PET-OMat-S (machine-learned potential) predicts that tetragonal strontium nickel molybdate (uniaxially strained by +2% along [100]) has a strain-induced change in total energy of 2.621 meV atom⁻¹ and a σ_uniaxial (tensile > 0) of 3.321 GPa.
MEAM (force field) gives rock-salt titanium(III) nitride (+0.75% (001) biaxial strain) a strain-induced change in total energy of 2.261 meV atom⁻¹ and a direction-averaged in-plane stress σip (positive for tension) of 4.940 GPa.
rigid-ion Morse (force field) predicts that t-zirconium(IV) oxide (+2.4% (001) biaxial strain) (remark: doubtful) has a strain-induced change in total energy of 28.05 meV atom⁻¹ and a direction-averaged in-plane stress σip (positive for tension) of 16.29 GPa.
GGA-PBEsol predicts that rock-salt strontium monotelluride (-2.4% (111) biaxial strain) has a strain-induced change in total energy of 7.748 meV atom⁻¹ and a direction-averaged in-plane stress σip (positive for tension) of -1.468 GPa.
GGA-PBEsol gives InGa2AlO6 in R3 (-3% biaxial strain in the (0001) plane) a strain-induced change in total energy of 26.70 meV atom⁻¹ and a direction-averaged in-plane stress σip (positive for tension) of -14.21 GPa.
BLYP+D3 predicts that rock-salt magnesium monosulfide (+1.5% (001) biaxial strain) has a strain-induced change in total energy of 3.917 meV atom⁻¹ and a direction-averaged in-plane stress σip (positive for tension) of 2.186 GPa.
PBE+D3(BJ) gives ordered WS0.25Se1.75 in P3m1 (uniaxially strained by +2.4% along [1-100]) a strain-induced change in total energy of 6.492 meV atom⁻¹ and a σ_uniaxial (tensile > 0) of 4.421 GPa.
PBE+D3(BJ) gives Sb2Te3 in R-3m (-1.5% biaxial strain in the (0001) plane) a strain-induced change in total energy of 3.283 meV atom⁻¹ and a direction-averaged in-plane stress σip (positive for tension) of -1.129 GPa.
MACE-MPA-0 (machine-learned potential) gives NbTaV2O8 in Pm (+0.5% biaxial strain in the (001) plane) a strain-induced change in total energy of 0.425 meV atom⁻¹ and a direction-averaged in-plane stress σip (positive for tension) of 1.151 GPa.
GGA-PBEsol predicts that ordered Sc0.5Al0.5N in Pna21 (under biaxial strain of -2.25% in the (100) plane, other dimensions fixed) has a strain-induced change in total energy of 13.06 meV atom⁻¹ and a direction-averaged in-plane stress σip (positive for tension) of -8.118 GPa.
DFT-LDA gives ordered ZnS0.5Se0.5 in P3m1 (+1.5% (0001) biaxial strain) a strain-induced change in total energy of 4.327 meV atom⁻¹ and a direction-averaged in-plane stress σip (positive for tension) of 2.235 GPa.
PET-MAD-S 1.6 (machine-learned potential) gives NbTaCN in P3m1 (-2.4% (10-10) biaxial strain) a strain-induced change in total energy of 12.93 meV atom⁻¹ and a direction-averaged in-plane stress σip (positive for tension) of -6.061 GPa.
GGA-PBEsol predicts that Cu2CN2 in I4/mmm (-1.5% (100) biaxial strain) has a strain-induced change in total energy of 3.196 meV atom⁻¹ and a direction-averaged in-plane stress σip (positive for tension) of -2.716 GPa.
PET-OMAD-S (machine-learned potential) gives Zn4S3Se in P3m1 (+3.6% shear strain between [0001] and [1-100]) a strain-induced change in total energy of 2.172 meV atom⁻¹ and a shear stress component of 0.972 GPa.
GGA-PBE gives ordered Mg0.2Zn0.8O in Cm (-1.2% (100) biaxial strain) a strain-induced change in total energy of 2.176 meV atom⁻¹ and a direction-averaged in-plane stress σip (positive for tension) of -2.212 GPa.
CHGNet 0.3.0+D3(BJ) (machine-learned potential) predicts that SiO2 in C2 (+2% biaxial strain in the (001) plane, other dimensions held) has a strain-induced change in total energy of 5.018 meV atom⁻¹ and a direction-averaged in-plane stress σip (positive for tension) of 2.373 GPa.
MEAM (force field) predicts that Ni3Pt in C2/m (uniaxially strained by +1% along [001], zero transverse strain) has a strain-induced change in total energy of 1.206 meV atom⁻¹ and a σ_uniaxial (tensile > 0) of 3.191 GPa.
PBE+D3(BJ) gives ZnGeN2 in P3m1 (+2.25% biaxial strain in the (0001) plane) a strain-induced change in total energy of 11.78 meV atom⁻¹ and a direction-averaged in-plane stress σip (positive for tension) of 6.864 GPa.
GFN1-xTB (tight binding) gives ZrSe2 (zirconium(IV) selenide) in P-3m1 (uniaxially strained by -2% along [1-100]) (remark: doubtful: it relaxed to a cell whose proportions differ from the given one's by over 8%) a strain-induced change in total energy of 2.215 meV atom⁻¹ and a σ_uniaxial (tensile > 0) of -1.454 GPa.
PET-OMat-S (machine-learned potential) predicts that rock-salt stannous selenide in Fm-3m (-1.2% (110) biaxial strain) has a strain-induced change in total energy of 1.964 meV atom⁻¹ and a direction-averaged in-plane stress σip (positive for tension) of -0.985 GPa.
PET-OMat-S (machine-learned potential) predicts that SnMnLa2O6 in C2/m (uniaxially strained by -1% along [100]) has a strain-induced change in total energy of 0.594 meV atom⁻¹ and a σ_uniaxial (tensile > 0) of -1.368 GPa.
PET-OMat-S (machine-learned potential) predicts that Cd2SO in P4/mmm (-0.5% (110) biaxial strain) has a strain-induced change in total energy of 0.408 meV atom⁻¹ and a direction-averaged in-plane stress σip (positive for tension) of -0.748 GPa.
BLYP predicts that cuprite-type disilver oxide (-1.5% (001) biaxial strain) has a strain-induced change in total energy of 0.206 meV atom⁻¹ and a direction-averaged in-plane stress σip (positive for tension) of -0.096 GPa.
SevenNet-0 (machine-learned potential) gives CoNiSi4 in P4/mmm (+1.5% biaxial strain in the (001) plane, other dimensions held) a strain-induced change in total energy of 5.640 meV atom⁻¹ and a direction-averaged in-plane stress σip (positive for tension) of 4.498 GPa.
GGA-PBE predicts that GaScYN3 in P3m1 (under biaxial strain of -3% in the (0001) plane, other dimensions fixed) has a strain-induced change in total energy of 33.24 meV atom⁻¹ and a direction-averaged in-plane stress σip (positive for tension) of -15.60 GPa.
GGA-PBE predicts that B2 caesium chloride (+1.5% (111) biaxial strain) has a strain-induced change in total energy of 0.818 meV atom⁻¹ and a direction-averaged in-plane stress σip (positive for tension) of 0.301 GPa.
GGA-PBEsol predicts that Ge2BiSbS5 in Cm (uniaxially strained by -1% along [001]) has a strain-induced change in total energy of 0.710 meV atom⁻¹ and a σ_uniaxial (tensile > 0) of -0.891 GPa.
Stillinger-Weber (force field) predicts that Hg4SeTe2S in Aem2 (-0.75% biaxial strain in the (001) plane) has a strain-induced change in total energy of 0.599 meV atom⁻¹ and a direction-averaged in-plane stress σip (positive for tension) of -0.430 GPa.
SevenNet-0 (machine-learned potential) predicts that Fe5Y in P6/mmm (-3% (0001) biaxial strain) has a strain-induced change in total energy of 13.62 meV atom⁻¹ and a direction-averaged in-plane stress σip (positive for tension) of -5.410 GPa.
PET-OMAD-S (machine-learned potential) predicts that Mo4VSi10 in I4/mmm (uniaxially strained by +1.6% along [001], zero transverse strain) has a strain-induced change in total energy of 4.637 meV atom⁻¹ and a σ_uniaxial (tensile > 0) of 6.893 GPa.
r²SCAN gives SnTiBa2O6 in P4/mmm (+1.6% (001) biaxial strain) a strain-induced change in total energy of 6.592 meV atom⁻¹ and a direction-averaged in-plane stress σip (positive for tension) of 4.988 GPa.
PET-OMAD-S+D3(BJ) (machine-learned potential) predicts that CuPt-ordered InP0.5As0.5 (under biaxial strain of +3% in the (0001) plane, other dimensions fixed) has a strain-induced change in total energy of 21.23 meV atom⁻¹ and a direction-averaged in-plane stress σip (positive for tension) of 4.026 GPa.